Calculated properties

## Bi segregated at the Σ5 (210)[001] symmetric tilt grain boundary in bcc Mo, one solute atom per 0.89 nm²
PBEsol results
remark: only its sign in r2SCAN was checked against measurements
Δ(2γ_int) per solute atom in the Rice-Wang model, solute at its most stable site on either fracture surface (negative = embrittling): -3.29 eV